{"formula": "first transition state in the aqueous cleavage of the Si-O bond of Si(CH3)2(OH)-OSi(OH)3 (a cluster model of a low-k organosilicate) by HF", "case": "3 further explicit waters, etchant at 1 mol/L, associative path; at this point: Si-F forms", "xc": "ωB97M-V/SMD//B3LYP-D4", "Si-O Wiberg bond order (bond to the leaving group)": 0.60, "intrinsic atomic orbital charge on the central Si [e]": 1.70, "intrinsic atomic orbital charge on the leaving O [e]": -1.03, "Si-F Wiberg bond order (forming bond)": 0.20}
{"formula": "first transition state in the aqueous cleavage of the Si-O bond of Si(CH2NH2)(OH)2-OSiH3 (a cluster model of a low-k film or a silane's monolayer) by water (helped by H3PO4)", "case": "3 further explicit waters, etchant at 1 mol/L, associative path; at this point: Si-O forms", "xc": "ωB97M-V/SMD//B3LYP-D4", "Si-O Wiberg bond order (bond to the leaving group)": 0.65, "intrinsic atomic orbital charge on the central Si [e]": 1.80, "intrinsic atomic orbital charge on the leaving O [e]": -1.03, "Si-O Wiberg bond order (forming bond)": 0.21}
{"formula": "the second transition state in the aqueous cleavage of the Si-O bond of Si(OSiH3)F2-OSiH3 (a cluster model of SiO2) by two HF", "case": "3 further explicit waters, etchant at 1 mol/L, its parts already together, associative path; at this point: 2 H transfers", "xc": "ωB97M-V/SMD//B3LYP-D4", "Si-O Wiberg bond order (bond to the leaving group)": 0.45, "intrinsic atomic orbital charge on the central Si [e]": 2.02, "intrinsic atomic orbital charge on the leaving O [e]": -0.90}
{"formula": "the first transition state in the aqueous cleavage of the Si-O bond of Si(OH)3-OSiH3 (a cluster model of SiO2) by HF2⁻", "case": "1 further explicit water, etchant at 1 mol/L, associative path; at this point: Si-F forms", "xc": "ωB97M-V/SMD//B3LYP-D4", "Si-O Wiberg bond order (bond to the leaving group)": 0.63, "intrinsic atomic orbital charge on the central Si [e]": 1.91, "intrinsic atomic orbital charge on the leaving O [e]": -1.04, "Si-F Wiberg bond order (forming bond)": 0.25}
{"formula": "first transition state in the aqueous cleavage of the Si-O bond of SiH(SiH3)2-OH (a cluster model of silicon) by HF2⁻", "case": "3 further explicit waters, etchant at 1 mol/L, associative path; at this point: Si-F forms and 2 H transfers", "xc": "ωB97M-V/SMD//B3LYP-D4", "Si-O Wiberg bond order (bond to the leaving group)": 0.71, "intrinsic atomic orbital charge on the central Si [e]": 0.75, "intrinsic atomic orbital charge on the leaving O [e]": -0.89, "Si-F Wiberg bond order (forming bond)": 0.19}
{"formula": "first activated complex formed when an aqueous HF₂⁻ ion breaks the silicon–oxygen bond of the SiO₂ model compound Si(OSiH₃)₂Cl-OSiH₃", "case": "3 further explicit waters, etchant at 1 mol/L, associative path; at this point: Si-F forms", "xc": "ωB97M-V/SMD//B3LYP-D4", "Si-O Wiberg bond order (bond to the leaving group)": 0.73, "intrinsic atomic orbital charge on the central Si [e]": 1.77, "intrinsic atomic orbital charge on the leaving O [e]": -1.01, "Si-F Wiberg bond order (forming bond)": 0.14}
{"formula": "second intermediate in the aqueous cleavage of the Si-O bond of Si(OSiH3)(OH)2-OSiH3 (a cluster model of SiO2) by H2O2 (keeping its O-O bond)", "case": "3 further explicit waters, etchant at 1 mol/L, associative path; at this point: adduct", "xc": "ωB97M-V/SMD//B3LYP-D4", "Si-O Wiberg bond order (bond to the leaving group)": 0.38, "intrinsic atomic orbital charge on the central Si [e]": 1.87, "intrinsic atomic orbital charge on the leaving O [e]": -0.84}
{"formula": "first transition state in the aqueous cleavage of the Si-O bond of Si(OSiH3)F2-OSiH3 (a cluster model of SiO2) by HF with acetic acid", "case": "3 further explicit waters, etchant at 1 mol/L, its parts already together, associative path; at this point: Si-F forms", "xc": "ωB97M-V/SMD//B3LYP-D4", "Si-O Wiberg bond order (bond to the leaving group)": 0.74, "intrinsic atomic orbital charge on the central Si [e]": 2.02, "intrinsic atomic orbital charge on the leaving O [e]": -1.01, "Si-F Wiberg bond order (forming bond)": 0.20}
{"formula": "SiF₃-OSi(OH)₃ cluster model of SiO₂ at the second transition state of H₃PO₄-mediated Si–O bond hydrolysis in water", "case": "3 further explicit waters, etchant at 1 mol/L, associative path; at this point: Si-O forms", "xc": "ωB97M-V/SMD//B3LYP-D4", "Si-O Wiberg bond order (bond to the leaving group)": 0.65, "intrinsic atomic orbital charge on the central Si [e]": 2.03, "intrinsic atomic orbital charge on the leaving O [e]": -1.03, "Si-O Wiberg bond order (forming bond)": 0.06}
{"formula": "intermediate in the aqueous cleavage of the Si-O bond of Si(NHSiH3)2(OH)-OSiH3 (a cluster model of silicon oxynitride) by HF2⁻", "case": "3 further explicit waters, etchant at 1 mol/L, associative path; at this point: adduct", "xc": "ωB97M-V/SMD//B3LYP-D4", "Si-O Wiberg bond order (bond to the leaving group)": 0.51, "intrinsic atomic orbital charge on the central Si [e]": 1.81, "intrinsic atomic orbital charge on the leaving O [e]": -1.02, "Si-F Wiberg bond order (new bond)": 0.43}
{"formula": "the second transition state in the aqueous cleavage of the Si-O bond of Si(CH3)2(OH)-OSiH3 (a cluster model of a low-k organosilicate) by water", "case": "3 further explicit waters, in pure water, associative path; at this point: Si-O breaks and 2 H transfers", "xc": "ωB97M-V/SMD//B3LYP-D4", "Si-O Wiberg bond order (bond to the leaving group)": 0.37, "intrinsic atomic orbital charge on the central Si [e]": 1.65, "intrinsic atomic orbital charge on the leaving O [e]": -1.01}
{"formula": "the first transition state in the aqueous cleavage of the Si-O bond of Si(OSiH3)2(OCH3)-OSiH3 (a cluster model of SiO2) by HF with H3O⁺", "case": "3 further explicit waters, etchant at 1 mol/L, its parts already together, associative path; at this point: Si-F forms and 3 H transfers", "xc": "ωB97M-V/SMD//B3LYP-D4", "Si-O Wiberg bond order (bond to the leaving group)": 0.77, "intrinsic atomic orbital charge on the central Si [e]": 1.92, "intrinsic atomic orbital charge on the leaving O [e]": -1.00, "Si-F Wiberg bond order (forming bond)": 0.16}